First-principles data

Task: estimate the HSE06 result for ScNaO2 (space group Fd-3m).
Answer: magnetic moment per atom 0.00 μB per atom

Task: estimate the r²SCAN result for MgZn2-type Ni3W2Si.
Answer: magnetic moment per atom 0.26 μB per atom

Task: estimate the r²SCAN+U+rVV10 result for manganese molybdate (space group I4_1/a).
Answer: magnetic moment per atom 0.00 μB per atom

Q: What does r²SCAN+D4 give for LiBrO4·3H2O (space group P6_3mc)?
A: The magnetic moment per atom is 0.00 μB per atom.

Q: What does r²SCAN+U give for LiMnF3 (space group P6322)?
A: The magnetic moment per atom is 0.00 μB per atom.

Q: What does r²SCAN give for Ni3Mo2Si (space group R-3m)?
A: The magnetic moment per atom is 0.19 μB per atom.

Task: estimate the r²SCAN+rVV10 result for Ho3SbS6 (space group R3) (remark: 4f moments left out).
Answer: magnetic moment per atom 0.00 μB per atom

Task: estimate the r²SCAN result for AlScLa2O6 (space group R32).
Answer: magnetic moment per atom 0.00 μB per atom

Q: What does r²SCAN+U give for Cr2OF3 (space group C2)?
A: The magnetic moment per atom is 0.00 μB per atom.

Task: estimate the r²SCAN+D4 result for phosphorus trihydride (space group R3m).
Answer: magnetic moment per atom 0.00 μB per atom

Q: What does r²SCAN give for OsNi2Re (space group Cmcm)?
A: The magnetic moment per atom is 0.00 μB per atom.

Q: What does PBE give for CrAlBeO4 (space group C2/m)?
A: The magnetic moment per atom is 0.00 μB per atom.

Task: estimate the PBE result for Mg6Tb (space group R-3m) (remark: 4f moments left out).
Answer: magnetic moment per atom 0.00 μB per atom

Task: estimate the r²SCAN result for CdHgPCl2 (space group C2/m).
Answer: magnetic moment per atom 0.00 μB per atom

Task: estimate the r²SCAN result for gadolinium barium copper oxide (space group Pmmm).
Answer: magnetic moment per atom 0.00 μB per atom

Q: What does r²SCAN give for SrGe2 (space group P4332)?
A: The magnetic moment per atom is 0.00 μB per atom.

Task: estimate the r²SCAN result for PbY (space group Pnma).
Answer: magnetic moment per atom 0.00 μB per atom

Q: What does r²SCAN give for TiCuBe4 (space group Cmmm)?
A: The magnetic moment per atom is 0.00 μB per atom.

Q: What does r²SCAN give for AlNi4Mn2Ge (space group R-3m)?
A: The magnetic moment per atom is 1.14 μB per atom.

Task: estimate the HSE06 result for MnI2 (space group P-3m1).
Answer: magnetic moment per atom 0.00 μB per atom

Q: What does r²SCAN give for MnPO4 (space group Cmcm)?
A: The magnetic moment per atom is 0.67 μB per atom.

Task: estimate the r²SCAN result for Gd2RbCl7 (space group Cmmm).
Answer: magnetic moment per atom 0.00 μB per atom

Q: What does r²SCAN give for Bi5Pr4Li2Cs4 (space group P-3m1) (remark: 4f moments left out)?
A: The magnetic moment per atom is 0.06 μB per atom.

Task: estimate the PBE result for Ir2Ru3Sc8 (space group Pm-3m).
Answer: magnetic moment per atom 0.00 μB per atom

Task: estimate the PBEsol result for AlGaMn4 (space group P4/mmm).
Answer: magnetic moment per atom 0.00 μB per atom

Q: What does r²SCAN+U give for MoMn2F7 (space group C2)?
A: The magnetic moment per atom is 0.00 μB per atom.

Q: What does r²SCAN give for KLi2AcBi2 (space group P-3m1)?
A: The magnetic moment per atom is 0.00 μB per atom.

Task: estimate the r²SCAN result for Rh2Na3K6O9 (space group P-1).
Answer: magnetic moment per atom 0.00 μB per atom

Task: estimate the r²SCAN+rVV10 result for bromine chloride (space group C2/m).
Answer: magnetic moment per atom 0.00 μB per atom

Task: estimate the r²SCAN+rVV10 result for HfNbSCl7 (space group C2).
Answer: magnetic moment per atom 0.00 μB per atom

Q: What does r²SCAN+rVV10 give for LuCsGeS4 (space group R-3)?
A: The magnetic moment per atom is 0.00 μB per atom.

Task: estimate the PBE result for Sr2ZnP2 (space group Cmc21).
Answer: magnetic moment per atom 0.00 μB per atom